Computed values

We ran DFT-PBE on Ti at the Ta position (site 3 of 3) in TaNbO5 [P1, no. 1] (sublattice concentration 1/6) and found that its cell spin magnetic moment is 0.978 Bohr magnetons and its highest spin moment of any atom is 0.103 Bohr magnetons.
When Cu substituting for Mg in double perovskite Ba2MgWO6 [Fm-3m] (1 in 4) is calculated with DFT (r2SCAN), the cell spin magnetic moment is 1 Bohr magnetons and the highest spin moment of any atom is 0.647 Bohr magnetons.
We ran PBE+D4 on C at the N position in indium nitride (sublattice concentration 1/18) (remark: doubtful) and found that its cell spin magnetic moment is 0.000 Bohr magnetons and its highest spin moment of any atom is 0.000 Bohr magnetons.
When a neutral Sr-site vacancy (site 1 of 3) in Sr5CdO6 [Pmmm, no. 47] (24-atom host supercell) is calculated with DFT-PBEsol, the cell spin magnetic moment is 2.001 Bohr magnetons and the highest spin moment of any atom is 0.242 Bohr magnetons.
We ran DFT-PBEsol on Mn at the Ga position in gallium nitride (sublattice concentration 1/18) and found that its cell spin magnetic moment is 4 Bohr magnetons and its highest spin moment of any atom is 3.456 Bohr magnetons.
We ran r²SCAN+D3(BJ) on As substituting for Se (site 1 of 2) in InGa3Te2Se2 [P3m1] (25% As) (remark: doubtful) and found that its cell spin magnetic moment is 0.100 Bohr magnetons and its highest spin moment of any atom is 0.023 Bohr magnetons.
We ran DFT-PBE on a neutral Si-site vacancy (site 1 of 4) in SnSi4C5 [P3m1, no. 156] (30-atom host supercell) (remark: doubtful: the moment doesn't fit the electron count, so bands are partly filled on this k-mesh) and found that its cell spin magnetic moment is 1.129 Bohr magnetons and its highest spin moment of any atom is 0.177 Bohr magnetons.
When a neutral As-site vacancy in AlBAsSb [R3m, no. 160] (28-atom host supercell) is calculated with DFT-PBE, the cell spin magnetic moment is 0.996 Bohr magnetons and the highest spin moment of any atom is 0.241 Bohr magnetons.
When a neutral Li vacancy in NaLiAsPN4 [I-4] (32-atom cell) is calculated with DFT-PBEsol, the cell spin magnetic moment is 0.934 Bohr magnetons and the highest spin moment of any atom is 0.078 Bohr magnetons.
We ran DFT (r2SCAN) on N at the O position in Al6O [R-3m, no. 166] (sublattice concentration 1/4) (remark: doubtful) and found that its cell spin magnetic moment is 0.173 Bohr magnetons and its highest spin moment of any atom is 0.026 Bohr magnetons.
When a neutral H interstitial in Ga6P5As [P3m1] (48-atom cell) is calculated with DFT-PBEsol (remark: doubtful), the cell spin magnetic moment is 0.496 Bohr magnetons and the highest spin moment of any atom is 0.014 Bohr magnetons.
We ran DFT-PBEsol on In substituting for Zn (site 2 of 3) in MgZn3O4 [P3m1] (16.7% In) (remark: doubtful) and found that its cell spin magnetic moment is 0.140 Bohr magnetons and its highest spin moment of any atom is 0.035 Bohr magnetons.